Computed values

1. stishovite (SiO2) (space group P42/mnm): PET-OMAD-S (machine-learned potential) elastic constant C44 236.2 GPa, Poisson's ratio (Hill average) 0.208, longitudinal speed of sound in a polycrystal 11.43 km/s, transverse speed of sound in a polycrystal 6.936 km/s, elastic Debye temperature 1147 K; vs experimental value: C44 = 252 GPa (stishovite (rutile structure), 298 K), Poisson's ratio = 0.217 (stishovite, 298 K, isotropic aggregate average from single-crystal elastic constants), longitudinal speed of sound = 11.92 km/s (stishovite, 300 K), transverse speed of sound = 6.898 km/s (stishovite, 298 K, ultrasonic pulse), Debye temperature = 1217 K (stishovite, 298 K, from elastic constants, from room-temperature elastic moduli)